We ran r²SCAN on anti-CdI2-type ditantalum carbide and found that its modulus of rigidity (G) is 149 GPa and its E is 377 GPa.